{"formula": "interstitial O near the interface of amorphous ZrO2 on amorphous Al2O3", "case": "2.7 Å into the amorphous ZrO2 from interface 1, bonded to 1 Al + 1 O at charge +2, bonded to 3 Al at charge -2", "xc": "HISS", "remark": "one site in one model; includes a wider rearrangement of the stack; the defect moves or rebonds away from this site; its depth differs with its charge; the same calculation in HSE06 missed its lab check", "transition level above valence band of amorphous ZrO2 (+1/0) [eV]": 1.47}